DFT results

When Cu16In7Al8AsSe16S16 [P1, No. 1] is calculated with r2SCANh, the total magnetic moment per atom is 0.00 μB/atom. We ran r2SCAN, against HSE06's band edges on an O vacancy (V_O) in K2ZrSi3O9 [P6_3/m, No. 176] and found that its donor ionization energy ΔED from the conduction band edge is 3.70 eV and its deepest defect energy level (above the VBM or below the CBM, whichever is closer) is 2.98 eV. We ran DFT (r2SCAN) on RbScHBP2O9 [P-1, No. 2] and found that its bulk modulus B0 is 60 GPa. When CdCl2-type nickel chloride is calculated with r2SCAN+rVV10, the theoretical density is 3.66 g/cm³, the formation energy ΔEcp relative to the most competing phases is -369 meV/atom and the atomization energy per atom is 3.64 eV per atom. In experiments on it, the density is 3.51 g/cm³ (298 K) and the cohesive energy is 3.37 eV per atom (heats of formation). We ran DFT (r2SCAN) on Ba3Bi2O [Pbam] (no spin) and found that its theoretical density is 6.53 g/cm³ and its atomization energy per atom is 3.91 eV per atom. When the (021) face of Ti4InN [Cmcm, No. 63] is calculated with DFT (r2SCAN), the surface energy γ is 1.82 J/m². We ran r2SCAN+rVV10 on a neutral Te vacancy (V_Te) in AgSbTe [C2/m, No. 12] and found that its vacancy-induced change in total magnetic moment is 0.00 μB. We ran DFT (r2SCAN) on LiSr2Si3 [Fddd, No. 70] and found that its total magnetic moment per atom is 0.00 μB/atom. We ran hybrid DFT (HSE06) on Mg7PtV8O16 [P-1, No. 2] and found that its computed VBM–CBM gap is 1.19 eV. We ran DFT (r2SCAN) on CeSiBO5 [P3_1, No. 144] and found that its modulus of rigidity is 73 GPa and its Young's modulus of elasticity is 190 GPa. We ran DFT (r2SCAN) on V4AlSnC2 [P-6m2, No. 187] and found that its total magnetic moment per atom is 0.00 μB/atom. We ran r2SCAN+rVV10 on Ba2ZnIn3 [Cm, No. 8] and found that its total magnetic moment per atom is 0.00 μB/atom. We ran a hydrogen-like model (on r2SCAN's band mass) on interstitial Cu (Cu_i) in Sm3Cu3Sb4 [I-43d, No. 220] (remark: a hydrogen-like estimate; 4f levels left out) and found that its donor ionization energy ΔED from the conduction band edge is 0.00 eV and its deepest defect energy level (above the VBM or below the CBM, whichever is closer) is 0.00 eV. When the (001) surface of Ba3V2O7 [I4/mmm] is calculated with r2SCAN+rVV10, the WF is 1.28 eV. We ran DFT (r2SCAN) on the (110) face of Pt7Cu [Fm-3m, No. 225] and found that its WF is 5.26 eV. When Ca2SnO4 [Pbam] is calculated with hybrid DFT (HSE06), the computed smallest direct band-gap energy Eg,dir is 4.56 eV. Experiment gives Ca2SnO4 (Pbam) a band gap of 5.05 eV. When the (100) face of Ti2Co7 [Fmmm, No. 69] is calculated with DFT (r2SCAN), the surface energy γ is 2.27 J/m². We ran hybrid DFT (HSE06) on HgAu2GeTe3S [Cm, No. 8] and found that its computed VBM–CBM gap is 0.54 eV. We ran DFT (r2SCAN) on the (110) face of Hf3OsCu2 [P4/mmm, No. 123] and found that its WF is 4.16 eV. We ran r2SCAN+rVV10 on OsMo7Se16 [P1, No. 1] (NM calculation) and found that its heat of formation is -0.63 eV per atom. We ran DFT (r2SCAN) on the (001) face of Pb2MgO3 [Pnma, No. 62] and found that its surface energy γ is 0.31 J/m². When the (01-11) face of hexagonal Sb2Te [P-3m1, No. 164] is calculated with vdW-DF3-opt2, the WF is 4.46 eV. When CeRuAsN [P4/nmm, No. 129] is calculated with DFT (r2SCAN), the heat of formation is -1.17 eV per atom. When Sc4Co3Pt [Pmmm, No. 47] is calculated with DFT (r2SCAN), the modulus of rigidity is 66 GPa and the Young's modulus of elasticity is 165 GPa.